DFT results

transition-state theory on HSE06-D3(BJ)//r2SCAN+rVV10 run on amorphous SiO2 with 4.1 OH per nm², C6H6 adsorbed, 1.45 nm² cell, gas at 10 Pa (remark: not checked against measurements; one patch of a glass that a learned potential made; the slab has a lower form) finished: log10 of the equilibrium fractional coverage by the intact molecule, ignoring reactions (250 °C) = -4.2
PBE0-D3(BJ)/SMD//B3LYP-D4 run on conversion of H2O and Si(SiH3)3(OSiH3) to Si(OH)(SiH3)2(OSiH3) and SiH4 in an aqueous medium, pure water as a continuum only, non-dissociated solutes at 1 mol/L (remark: checked against only a few measurements) finished: Gibbs energy of reaction at 25 °C = -76.6 kJ/mol
DD-PBE0 + transition-state theory with r2SCAN prefactors run on an O vacancy in amorphous Ga2O3, 180-atom sample no. 7 (remark: a learned potential made the glass; not checked against measurements; corrected for the glass's own relaxation) finished: log10 of the defect's diffusivity in cm²/s (charge +2, at 100 °C) = -23.5, log10 of the defect's diffusivity in cm²/s (charge +2, at 200 °C) = -18.7, log10 of the defect's diffusivity in cm²/s (charge +2, at 300 °C) = -15.5, log10 of the defect's diffusivity in cm²/s (charge +2, at 400 °C) = -13.3
RPBE//rev-vdW-DF2 run on the reaction CH3C(CH3)CHC(CH3)CH3* → Hdmpd* + H* on Ru(10-11), Hdmpd: 2,4-dimethyl-1,3-pentadiene (remark: the top lies below the separated reactants or products) finished: activation barrier from the adsorbed reactant = -0.07 eV